DFT results

compound & space group & case & theory & remark & result \\
\hline
bare Cu(111) & - & reaction MoO2Br2 → MoO2Br* + Br*, 0.88 nm² cell & RPBE//r2SCAN+rVV10 & not checked against measurements & reaction energy (from the separated reactants to the adsorbed products) -0.02 eV \\
Al/Cl co-substituted anatase TiO2 with 1 Al on the Ti sublattice and 1 Cl on the O sublattice per 8 f.u. & - & space group P1, fully optimized lattice, most stable atomic arrangement found & DFT (LDA) & not checked against measurements & calculated band gap 2.02 eV \\
pre-reaction complex of the gas-phase ligand exchange WOCl4 + BH3 → WH(O)Cl3 + BH2Cl & - & spin multiplicity 1 & PW6B95-D3(BJ)//ωB97X-D3(BJ) & not checked against measurements & enthalpy at 298 K relative to the separated reactants -60.3 kJ/mol \\
titanium aluminum carbide 312 & #194 & - & DFT (PBEsol) & not checked against measurements & product ρλ of resistivity and mean free path (constant mean free path, along a) 14.4 ×10⁻¹⁶ Ω m²; product ρλ of resistivity and mean free path (constant mean free path, along c) 60.7 ×10⁻¹⁶ Ω m²; product ρλ of resistivity and mean free path (constant mean free path, averaged over directions) 19.3 ×10⁻¹⁶ Ω m² \\
LuPt2Si2 & I4/mmm & - & r2SCAN+SOC & not checked against measurements; the lattice has imaginary phonons at 295 K in one or more functionals & ballistic conductance per area (across the (001) plane) 0.651 ×10¹⁵ S/m²; ballistic conductance per area (across the (100) plane) 0.567 ×10¹⁵ S/m²; ballistic conductance per area (across the (110) plane) 0.569 ×10¹⁵ S/m²; ballistic conductance per area (across the (101) plane) 0.595 ×10¹⁵ S/m²; ballistic conductance per area (across the (111) plane) 0.585 ×10¹⁵ S/m²; ballistic conductance per area (mean over all planes) 0.611 ×10¹⁵ S/m² \\
the gas-phase oxidative addition Pt(acac)2 + H2 → PtH2(acac)2 & - & acac: acetylacetonate & ωB97M-V//ωB97X-D3(BJ) & this method missed its lab check on transition metals' reaction enthalpies & reaction enthalpy at 298 K 9.4 kJ/mol; Gibbs energy of reaction at 100 °C and 1 bar 47.0 kJ/mol; Gibbs energy of reaction at 200 °C and 1 bar 57.8 kJ/mol; Gibbs energy of reaction at 300 °C and 1 bar 68.9 kJ/mol; Gibbs energy of reaction at 400 °C and 1 bar 80.1 kJ/mol \\
vacuum-separated ZrO2 (001) slab containing 6 cation planes and constructed from the tetragonal structure (space group P42/nmc) & - & indices referred to a 3.6 × 3.6 × 5.2 Å cell, in-plane lattice parameters optimized, as-cut areas used, clean surfaces & r2SCAN+rVV10 & this method missed its lab check; the film left that phase as it relaxed, and what it became depends on the search & change from the bulk in the spacing between cation layers 1 and 2 (counted from the surface, mean of both faces) -4.9 %; change from the bulk in the spacing between cation layers 2 and 3 (counted from the surface, mean of both faces) 5.8 %; change from the bulk in the spacing between cation layers 3 and 4 (counted from the surface, mean of both faces) -5.3 % \\
wurtzite-structure AlN with an overall cation-site Y fraction of 16.7% and the dopants placed only in every other basal plane & - & σ = 0, Al40Y8N48 supercell & DFT (LDA) & the same calculation in r2SCAN+rVV10 missed its lab check & electromechanical coupling kt² 10.0 % \\